Within optB88-vdW//rev-vdW-DF2, *CH₃CH(CH₃)NCHCH₃ → *CH₃CH(CH₃)NCCH₃ + *H on the Co/Si-terminated CoSi₂(110) facet (remark: the same calculation in rev-vdW-DF2 missed its lab check) is found to have a forward activation barrier from the adsorbed reactant of 0.57 eV and a transition-state energy referenced to the vapour-phase reactant of -1.27 eV. Within RPBE//rev-vdW-DF2, the reaction MoO2(acac)2* → MoO2(CH3C(O)CHC(CH2)O)(acac)* + H* on Mo(321) precovered with 9.0 NH per nm² (1.67 nm² cell, acac: acetylacetonate) (remark: the layer rearranges into a higher form than its reference, and a lower one may exist; the search may have missed a lower arrangement of the layer) is found to have a forward activation barrier from the adsorbed reactant of 0.49 eV and a transition-state energy referenced to the vapour-phase reactant of -0.21 eV. Within r²SCAN+rVV10//rev-vdW-DF2, the reaction Si2H6* → 2 SiH3* on Ru(10-15) precovered with 2.4 Me-amd per nm² (1.69 nm² cell, Me-amd: N,N'-dimethylacetamidinate) (remark: the same calculation in rev-vdW-DF2 missed its lab check on clean surfaces' barriers; an adsorbate has partly split; an adsorbed state may be short-lived; it may split as it lands; the barrier may be far too high, as the path may not begin at the reactant's lowest pose; only an estimate, as no saddle converged) is found to have a forward activation barrier from the adsorbed reactant of 0.62 eV. Within optB88-vdW//rev-vdW-DF2, CO₂* → CO* + O* over Ir(111) with a CO precoverage of 7.8 per nm² (lateral cell area: 1.03 nm²) (remark: the same calculation in rev-vdW-DF2 missed its lab check on clean surfaces' barriers; the layer rearranges into a higher form than its reference, and a lower one may exist) is found to have a forward activation barrier from the adsorbed reactant of 1.06 eV, an activation barrier for the back reaction starting from separately adsorbed products of 1.01 eV, a transition-state energy referenced to the vapour-phase reactant of 0.81 eV and a change in transition-state energy from the clean surface, with both energies relative to the gas of 0.49 eV. the reaction Ru(CO)4* → Ru(CO)3* + CO* on Al-terminated RuAl(100) precovered with 7.4 CO per nm² (1.07 nm² cell) was studied in r²SCAN+rVV10//rev-vdW-DF2 (remark: the same calculation in rev-vdW-DF2 missed its lab check on clean surfaces' barriers; an adsorbed state may be short-lived), where its forward activation barrier from the adsorbed reactant equals 0.07 eV. SiH₃N(CH₃)₂(ads) → SiH₂N(CH₃)₂(ads) + H(ads) over Cl-precovered (7.2 per nm²) Ru/Si-terminated RuSi(110) of the CsCl type (lateral cell area: 0.97 nm²) was studied in RPBE//rev-vdW-DF2 (remark: the surface itself rearranges; the layer rearranges into a higher form than its reference, and a lower one may exist; the barrier may be too high, as the path starts above the reactants' lowest state; the reactant is unbound in this method, so this means little), where its forward activation barrier from the adsorbed reactant equals 0.58 eV. the reaction Ti(CH3)* → Ti* + CH3* on Si/Ti-terminated Ti5Si3(0001) was studied in optB88-vdW//rev-vdW-DF2 (remark: the same calculation in rev-vdW-DF2 missed its lab check; the program warned about an electronic state), where its forward activation barrier from the adsorbed reactant equals 0.66 eV. the decomposition of *CCHCHCCHC to *CCHCHC and *CHC on CO-modified Rh(111) (CO coverage 4.0 nm⁻²) (lateral cell area: 1.01 nm²) was studied in RPBE//rev-vdW-DF2, where its forward activation barrier from the adsorbed reactant equals 1.44 eV, its activation barrier for the back reaction starting from separately adsorbed products equals 1.12 eV and its change in transition-state energy from the clean surface, with both energies relative to the gas equals 0.13 eV.